We ran ωB97M-V/SMD//B3LYP-D4 on the aqueous cleavage of the Si-Cl bond of Si(OSiH3)3-Cl (a cluster model of SiO2 with leftover Cl) by HF (3 further explicit waters, etchant at 1 mol/L, an alternative to the lowest path found, associative path) (remark: this method missed its lab check) and found that its activation free energy at 25 °C (largest rise from the reactants or any earlier minimum) is 52.1 kJ mol⁻¹.

We ran ωB97M-V/SMD//B3LYP-D4 on HF attack on cluster-modeled low-k organosilicate (Si(CH3)2(OH)-CH3) in water with Si-C bond rupture (microsolvated by 3 additional H2O, c(etchant) = 1 mol/L, dissociative path) (remark: this method missed its lab check) and found that its activation free energy at 25 °C (largest rise from the reactants or any earlier minimum) is 158.0 kJ mol⁻¹, its per-bond log10 TST rate (rate in s⁻¹) for 1 M etchant at T = 25 °C is -14.9 and its log_10 of the per-bond second-order Eyring rate constant (M⁻¹ s⁻¹) at 25 °C in the dilute limit is -14.9.

When HF attack on an AlF2(H2O)-OAl(OH)2(H2O) cluster representing Al2O3 with Al–O bond rupture in aqueous medium (explicit solvation by 3 further H2O, 1 mol dm⁻³ etchant, mechanism in which the metal first coordinates the new ligand) is calculated with PBE0-D3(BJ)/SMD//B3LYP-D4 (remark: this method missed its lab check; the metal has fewer neighbors than in many solids, so may react far more easily than its film; the metal may hold too few waters; ωB97M-V's barriers on metals are below measured ones; forms with a further bridge, which can be much lower, were left out), the activation free energy at 25 °C (largest rise from the reactants or any earlier minimum) is 36.8 kJ mol⁻¹ and the per-bond log10 TST rate (rate in s⁻¹) for 1 M etchant at T = 25 °C is 6.4.

When water-induced Si–O bond rupture facilitated by aqueous HF in the organosilicate low-k model compound Si(OSiH3)2(CH3)-OSiH3 (3 additional explicit water molecules, 1 M etchant, associative pathway, not the lowest path found) is calculated with ωB97M-V/C-PCM//B3LYP-D4 (remark: this method missed its lab check), the activation free energy at 25 °C (largest rise from the reactants or any earlier minimum) is 112.7 kJ mol⁻¹.

We ran ωB97M-V/C-PCM//B3LYP-D4 on the aqueous cleavage of the Si-N bond of Si(NHSiH3)3-NH2 (a cluster model of silicon nitride) by HO2⁻ (keeping its O-O bond) (3 additional explicit water molecules, 1 M etchant, associative pathway, not the lowest path found) (remark: this method missed its lab check; ωB97M-V's Si-N barriers are far below those from measured etch rates) and found that its activation free energy at 25 °C (largest rise from the reactants or any earlier minimum) is 55.7 kJ mol⁻¹.

We ran LC-ωPBE-D3(BJ)/SMD//B3LYP-D4 on Sn–O bond cleavage in Sn(OH)3-OSn(OH)3 (a cluster model of SnO2) by H2PO4⁻ in aqueous solution (explicit solvation by 3 further H2O, 1 mol dm⁻³ etchant, mechanism in which the metal first coordinates the new ligand) (remark: this method missed its lab check; the metal has fewer neighbors than in many solids, so may react far more easily than its film; the metal may hold too few waters; ωB97M-V's barriers on metals are below measured ones; forms with a further bridge, which can be much lower, were left out) and found that its activation free energy at 25 °C (largest rise from the reactants or any earlier minimum) is 43.5 kJ mol⁻¹ and its per-bond log10 TST rate (rate in s⁻¹) for 1 M etchant at T = 25 °C is 5.2.

We ran DLPNO-CCSD(T)/CBS//B3LYP-D4 plus ωB97M-V/SMD solvation on the reaction of F⁻ with the GeH2(GeH3)–H cluster model of Ge that breaks the Ge–H bond in water (3 more waters included explicitly, 1 mol dm⁻³ etchant, proceeds directly with no adduct) (remark: this method missed its lab check; ωB97M-V's barriers for Ge and SiGe are far above those from measured etch rates) and found that its activation free energy at 25 °C (largest rise from the reactants or any earlier minimum) is 191.7 kJ mol⁻¹ and its per-bond log10 TST rate (rate in s⁻¹) for 1 M etchant at T = 25 °C is -20.8.

We ran DLPNO-CCSD(T)/CBS//B3LYP-D4 plus ωB97M-V/SMD solvation on the aqueous reaction Si(NH2)2F-NHSiH3 + F⁻ (Si–N cleavage, SiN_x cluster model) (2 additional explicit water molecules, 1 M etchant, associative pathway, not the lowest path found) (remark: this method missed its lab check; ωB97M-V's Si-N barriers are far below those from measured etch rates) and found that its activation free energy at 25 °C (largest rise from the reactants or any earlier minimum) is 81.8 kJ mol⁻¹.

We ran LC-ωPBE-D3(BJ)/SMD//B3LYP-D4 on the aqueous cleavage of the Ge-F bond of Ge(OH)3-F by acid hydrolysis with H3O⁺ (3 further explicit waters, etchant at 1 mol/L, an alternative to the lowest path found, associative path) (remark: this method missed its lab check; probably too high, as the hydronium must stay beside the bond) and found that its activation free energy at 25 °C (largest rise from the reactants or any earlier minimum) is 76.4 kJ mol⁻¹.

When the breaking of the Ge-H bond by aqueous NH2O⁻ in germanium modeled as the cluster GeH(GeH3)2-H (3 more waters included explicitly, 1 mol dm⁻³ etchant, proceeds directly with no adduct) is calculated with PBE0-D3(BJ)/SMD//B3LYP-D4 (remark: this method missed its lab check; ωB97M-V's barriers for Ge and SiGe are far above those from measured etch rates), the activation free energy at 25 °C (largest rise from the reactants or any earlier minimum) is 126.8 kJ mol⁻¹ and the per-bond log10 TST rate (rate in s⁻¹) for 1 M etchant at T = 25 °C is -9.4.

We ran PBE0-D3(BJ)/SMD//B3LYP-D4 on Si-F hydrolysis of Si(OSiH3)2(OH)-F (fluorinated SiO2 cluster model, aqueous, HF-assisted) (3 additional explicit H₂O, etchant at 1 mol L⁻¹, associative reaction path) (remark: this method missed its lab check) and found that its activation free energy at 25 °C (largest rise from the reactants or any earlier minimum) is 77.8 kJ mol⁻¹ and its per-bond log10 TST rate (rate in s⁻¹) for 1 M etchant at T = 25 °C is -0.8.

When HF2⁻-induced Si–Si bond breaking in water at Si(OH)-Si underneath the dimer of the H-passivated Si9 cage mimicking Si(100) (3 additional explicit H₂O, etchant at 1 mol L⁻¹, associative reaction path) is calculated with LC-ωPBE-D3(BJ)/SMD//B3LYP-D4 (remark: this method missed its lab check), the activation free energy at 25 °C (largest rise from the reactants or any earlier minimum) is 81.5 kJ mol⁻¹ and the per-bond log10 TST rate (rate in s⁻¹) for 1 M etchant at T = 25 °C is -1.5.

We ran ωB97M-V/C-PCM//B3LYP-D4 on Ga–O scission by 2 HF(aq) in the Ga(OH)2(H2O)-OGa(OH)2(H2O) cluster representing Ga2O3 (microsolvated by 3 additional H2O, c(preassociated etchant) = 1 mol/L, entering ligand first adds to the metal center) (remark: this method missed its lab check; the metal has fewer neighbors than in many solids, so may react far more easily than its film; the metal may hold too few waters; ωB97M-V's barriers on metals are below measured ones; forms with a further bridge, which can be much lower, were left out) and found that its activation free energy at 25 °C (largest rise from the reactants or any earlier minimum) is 54.6 kJ mol⁻¹ and its lg(k/s⁻¹) per bond from Eyring theory at 25 °C and c(preassociated etchant) = 1 mol/L is 3.2.

We ran ωB97M-V/C-PCM//B3LYP-D4 on the aqueous cleavage of the Hf-O bond of HfF3-OSi(OH)3 (a cluster model of a silicate of Hf) by HCl (3 further explicit waters, etchant at 1 mol/L, its parts already together, an alternative to the lowest path found, a path on which the metal first binds the new group) (remark: this method missed its lab check; the metal has fewer neighbors than in many solids, so may react far more easily than its film; the metal may hold too few waters; ωB97M-V's barriers on metals are below measured ones; forms with a further bridge, which can be much lower, were left out) and found that its activation free energy at 25 °C (largest rise from the reactants or any earlier minimum) is 46.4 kJ mol⁻¹.

We ran LC-ωPBE-D3(BJ)/SMD//B3LYP-D4 on the oxidation by aqueous H2O2 of the Si–Si bond in silicon modeled as a SiH(SiH3)F–SiH3 cluster (3 additional explicit water molecules, 1 M etchant, stepwise oxidation) (remark: this method missed its lab check) and found that its activation free energy at 25 °C (largest rise from the reactants or any earlier minimum) is 88.3 kJ mol⁻¹ and its per-bond log10 TST rate (rate in s⁻¹) for 1 M etchant at T = 25 °C is -2.7.

We ran LC-ωPBE-D3(BJ)/SMD//B3LYP-D4 on the reaction of SiF3–OSiH3 (model compound for SiO2) with H3PO4 and the H3O⁺ ion that cleaves the Si–O linkage in water (associative route in 1 M pre-associated etchant with 3 extra explicit solvent waters) (remark: this method missed its lab check; rough, as its top isn't a saddle) and found that its activation free energy at 25 °C (largest rise from the reactants or any earlier minimum) is 47.6 kJ mol⁻¹ and its lg(k/s⁻¹) per bond from Eyring theory at 25 °C and c(preassociated etchant) = 1 mol/L is 4.4.